Calculated properties

Mg2C3 [C2/m] (+1.2% uniaxial strain along [001]) was studied in HSE06+BSE, where its exciton binding energy (lowest direct state) equals 0.278 eV, its first bright exciton energy EX equals 2.659 eV and its real part of the complex refractive index at 589 nm with excitonic effects equals 2.875.

Within BLYP, SnGe7C4 [No. 156] is found to have a formation energy of 0.64 eV per atom.

Within vdW-DF-C09, InVO2 [No. 166] is found to have a N(E) within ~0.2 eV of EF of 0.789 states/eV per atom, an average vF of 2.160 10⁵ m/s, a spin polarization around the Fermi energy of 82.98 % and a largest local magnetic moment (spin contribution) of 1.517 μ_B.

BiSr2F2 [No. 139] was studied in HSE06, where its N(E) within ~0.2 eV of EF equals 0.126 states/eV per atom.

InGa3P3Sb [No. 38] was studied in r2SCAN, where its lowest Γ-point phonon frequency excluding acoustic modes (imaginary reported as negative) equals 55.01 cm⁻¹.

Within SevenNet-l3i5 (machine-learned potential), AlGa2NAs2 [Imm2] is found to have a lowest Γ-point phonon frequency excluding acoustic modes (imaginary reported as negative) of 67.85 cm⁻¹.

Within SevenNet-l3i5 (machine-learned potential), TaAg2AsO6 [No. 2] (remark: without LO-TO splitting) is found to have a highest phonon wavenumber at q = 0 (without LO–TO splitting) of 865 cm⁻¹.

Within GFN1-xTB (tight binding), Al6GaP4As3 [No. 160] is found to have an average volume per atom of 21.6 Å3/atom.